* [SnF₂(OH)]− in water, trigonal pyramidal, singlet: B3LYP-D4/C-PCM with 12 explicit outer waters Sn–F bond length (avg.) 2.115 angstrom, average Sn–OH bond length 2.102 angstrom, number of solute–H···OH₂ hydrogen bonds to the outer waters 1, count of accepted hydrogen bonds from outer-sphere water 5